Computed values

r2SCAN meta-GGA run on MgZnMo2N4 in No. 164, point defect C_N (next to 3 Mg and 3 Mo), 1/16 substitution finished: length of lattice vector a = 2.912 Å, unit cell dimension c = 10.82 Å, doped-site bond distance d_avg, averaged over the 6 nearest neighbours = 2.161 Å, per-atom volume change ΔV/V0 = 0.861 %
r2SCAN meta-GGA run on ScPdNiSi3 in No. 12 finished: length of lattice vector a = 5.449 Å, b = 5.446 Å, unit cell dimension c = 12.39 Å
r2SCAN meta-GGA run on Cd2Zn2SSe3 in No. 38 finished: length of lattice vector a = 4.086 Å, b = 8.228 Å, unit cell dimension c = 11.79 Å
r2SCAN meta-GGA run on InAl5As6 in No. 115, point defect S_As (site 2 of 3), 1/12 substitution finished: length of lattice vector a = 4.064 Å, unit cell dimension c = 17.04 Å, doped-site bond distance d_avg, averaged over the 4 nearest neighbours = 2.437 Å, per-atom volume change ΔV/V0 = -1.092 %
r2SCAN meta-GGA run on Sc4AsSe3 in I4/mmm, Si substituting for As, 1 in 4 finished: length of lattice vector a = 5.461 Å, unit cell dimension c = 11.01 Å, doped-site bond distance d_avg, averaged over the 6 nearest neighbours = 2.648 Å, per-atom volume change ΔV/V0 = 0.048 %
r2SCAN meta-GGA run on PtPdV6Si4 in Pm finished: length of lattice vector a = 5.251 Å, b = 4.036 Å, unit cell dimension c = 7.600 Å, mass per unit volume = 7.444 g/cc, ⟨dNN⟩ = 2.465 Å, angle between the a and c axes of the conventional cell = 94.84 °
DFT (PBEsol) run on PtNi2Cu3Al6 in No. 107, point defect In_Al (next to 6 Al, 2 Cu, 4 Ni and 2 Pt), x_In = 16.7% finished: length of lattice vector a = 4.213 Å, unit cell dimension c = 18.02 Å, doped-site bond distance d_avg, averaged over the 14 nearest neighbours = 2.825 Å, per-atom volume change ΔV/V0 = 4.647 %
r2SCAN+rVV10 run on Cu2InBi2Se2O4 in No. 139, point defect Sn_Bi, 1/8 substitution finished: length of lattice vector a = 3.793 Å, unit cell dimension c = 24.50 Å, doped-site bond distance d_avg, averaged over the 4 nearest neighbours = 2.131 Å, per-atom volume change ΔV/V0 = -0.775 %
r2SCAN meta-GGA run on γ-Si3N4 in No. 227, point defect Rh_Si (4-fold site), x_Rh = 4.17% finished: length of lattice vector a = 7.774 Å, doped-site bond distance d_avg, averaged over the 4 nearest neighbours = 1.950 Å, per-atom volume change ΔV/V0 = 1.718 %
r2SCAN meta-GGA run on V6Ni7 in No. 166 finished: length of lattice vector a = 4.643 Å, unit cell dimension c = 24.66 Å
r2SCAN meta-GGA run on wolframite-type ScTaO4, point defect Lu_Ta, x_Lu = 12.5% finished: length of lattice vector a = 4.821 Å, b = 5.726 Å, unit cell dimension c = 5.153 Å, doped-site bond distance d_avg, averaged over the 6 nearest neighbours = 2.170 Å, per-atom volume change ΔV/V0 = 1.798 %
r2SCAN meta-GGA run on Sr2MgIn2 in No. 127, point defect Sn_In, 1/12 substitution finished: length of lattice vector a = 8.018 Å, unit cell dimension c = 5.186 Å, doped-site bond distance d_avg, averaged over the 9 nearest neighbours = 3.351 Å, per-atom volume change ΔV/V0 = -0.241 %
r2SCAN meta-GGA run on Hf5ZrVN7 in No. 160 (remark: not the ground state; doubtful) finished: length of lattice vector a = 3.183 Å, unit cell dimension c = 53.91 Å
r2SCAN meta-GGA run on TaWSi in No. 46 finished: length of lattice vector a = 5.004 Å, b = 6.042 Å, unit cell dimension c = 6.048 Å, mass per unit volume = 14.27 g/cc, ⟨dNN⟩ = 2.556 Å, shortest nearest-neighbor distance = 2.502 Å
r2SCAN meta-GGA run on α-cristobalite SiO2, point defect Fe_Si, x_Fe = 25% finished: length of lattice vector a = 4.897 Å, unit cell dimension c = 7.136 Å, doped-site bond distance d_avg, averaged over the 4 nearest neighbours = 1.774 Å, per-atom volume change ΔV/V0 = -1.273 %
r2SCAN meta-GGA run on trirutile-type NiTa2O6, point defect Cr_Ni, x_Cr = 12.5% finished: length of lattice vector a = 4.724 Å, unit cell dimension c = 9.087 Å, doped-site bond distance d_avg, averaged over the 6 nearest neighbours = 2.009 Å, per-atom volume change ΔV/V0 = -0.107 %
r2SCAN meta-GGA run on Ba3Pd4Zn4 in No. 121 finished: length of lattice vector a = 8.014 Å, unit cell dimension c = 8.002 Å
r2SCAN meta-GGA run on Mg2Cu3Ga in P63/mmc, Hg substituting for Ga, 1 in 6 finished: length of lattice vector a = 5.056 Å, unit cell dimension c = 7.979 Å, doped-site bond distance d_avg, averaged over the 6 nearest neighbours = 2.606 Å, per-atom volume change ΔV/V0 = 1.482 %
r2SCAN meta-GGA run on Sr2As in No. 139, point defect Bi_As, 1/10 substitution finished: length of lattice vector a = 4.871 Å, unit cell dimension c = 16.99 Å, doped-site bond distance d_avg, averaged over the 9 nearest neighbours = 3.491 Å, per-atom volume change ΔV/V0 = 1.926 %
r2SCAN+D3(BJ) run on HfZrS3Te in No. 10, point defect Nb_Hf (4-fold site), 1/4 substitution finished: length of lattice vector a = 6.375 Å, b = 3.679 Å, unit cell dimension c = 12.61 Å, doped-site bond distance d_avg, averaged over the 4 nearest neighbours = 2.506 Å, per-atom volume change ΔV/V0 = -1.765 %
HSE06 hybrid DFT run on KLiCd3O4 in No. 8, point defect S_O (site 1 of 4), 1/12 substitution finished: length of lattice vector a = 12.09 Å, b = 3.697 Å, unit cell dimension c = 8.835 Å, doped-site bond distance d_avg, averaged over the 4 nearest neighbours = 2.472 Å, per-atom volume change ΔV/V0 = 4.233 %
r2SCAN meta-GGA run on CdZn3S2Te2 in P-4m2, Se substituting for Te, 1 in 8 finished: length of lattice vector a = 4.127 Å, unit cell dimension c = 11.66 Å, doped-site bond distance d_avg, averaged over the 4 nearest neighbours = 2.556 Å, per-atom volume change ΔV/V0 = -1.402 %
r2SCAN meta-GGA run on IrRh5Al6 in No. 12, point defect Ge_Al (next to 2 Ir and 6 Rh), 1/18 substitution finished: length of lattice vector a = 4.222 Å, b = 12.66 Å, unit cell dimension c = 5.964 Å, doped-site bond distance d_avg, averaged over the 8 nearest neighbours = 2.568 Å, per-atom volume change ΔV/V0 = 0.321 %
DFT (PBEsol) run on Ga2AlPAs2 in Imm2, Pb substituting for Ga (next to 2 As and 2 P), under -1% of biaxial strain in the (010) plane ({100} on the underlying tetragonal axes), 25% Pb finished: length of lattice vector a = 3.921 Å, b = 4.192 Å, unit cell dimension c = 16.57 Å, doped-site bond distance d_avg, averaged over the 4 nearest neighbours = 2.692 Å, per-atom volume change ΔV/V0 = 5.195 %